ZnRu$_2$Y$_3$(110) slab (P4/mmm, no. 123), 4.8 Å thick film by DFT-LDA (remark: doubtful: it includes the strain energy of another functional's geometry) -> surface energy γ 1.55 J m-2
SnAu$_4$Y (P4/mmm, no. 123) by HSEsol -> N(E) within ~0.2 eV of E$_F$ 0.309 states/eV per atom
In5Ga3Te4Se4 (Pm) by DFT-LDA -> calculated HOMO-LUMO gap 0.196 eV
tetragonal scheelite NbLuO$_4$(001) slab, 10.7 Å thick film by DFT (r2SCAN) -> conduction band minimum below the vacuum level 3.61 eV
AlInAsSb(100) slab (Pmmn, no. 59), 7.5 Å thick film by GAM -> work function Φ 4.02 eV
Au5Zn2Ga2, (001) film, about 10 Å thick (on the ordered crystal's own axes), with Ag for the outermost Au by DFT (r2SCAN) -> work function Φ 4.15 eV
ZrP$_2$O$_7$(001) slab (Pnnm, no. 58), 8.2 Å thick film by HSE03 -> calculated direct band gap 3.067 eV
Ti4Co7Ge6 (Im-3m), Sn substituting for Ge, 1 in 12 by DFT (r2SCAN) -> substitution energy E$_{sub}$ 1.22 eV
Mo$_{13}$Nb$_3$ (Amm2, no. 38), $\mathrm{Re_{Mo}}$ (site 6 of 7), 1/26 substitution by DFT (PBEsol) -> substitution energy E$_{sub}$ -0.03 eV
ZnAuPd$_2$(110) slab (Fm-3m, no. 225), 4.4 Å thick film by DFT (PBEsol) -> N(E) within ~0.2 eV of E$_F$ 0.338 states/eV per atom
Sc3Ag2RhGe3 (Amm2) by SevenNet-l3i5 (machine-learned potential) (remark: doubtful: the cell and its end members may not have kept one structure) -> enthalpy of mixing ΔH$_{mix}$ from the P-62m end members ScRhGe and ScAgGe 12.97 meV per atom
Al$_3$Rh (P4$_2$/mnm, no. 136), neutral $\mathrm{v_{Rh}}$, supercell of 32 atoms, under rhodium-rich conditions by rev-vdW-DF2 (remark: doubtful: it includes the strain energy of another functional's geometry) -> E$_f$ 2.38 eV